* Ca₂MgZnBi₄ (C2), substitutional Ga on the Zn site (Ga_Zn), 1/4 substitution: optPBE-vdW (remark: doubtful: it includes the strain energy of another functional's geometry) substitution energy 0.44 eV
* Ta₅W₂ (R3̄m), neutral W vacancy (V_W), supercell size: 28 atoms, chemical potential limit: W-rich: HSE (remark: doubtful: it includes the strain energy of another functional's geometry) E_f 3.43 eV